DFT results

[HSE06] MgGa2GeO6 [No. 15]: volume = 11.9 Å³ per atom
[r2SCAN] Y4Po3Te [Pm-3m]: bulk modulus = 59 GPa
[PBEsol+DMFT] FeZn2 [No. 63], (001) surface plane, 4.2 Å slab: largest lasting moment of a d shell in the paramagnet = 2.348 μB, largest instantaneous moment of a d shell = 2.599 μB
[r2SCAN] Y6In2NO [Fm-3m]: density of states within about 0.4 eV of the Fermi level = 0.463 states/eV per atom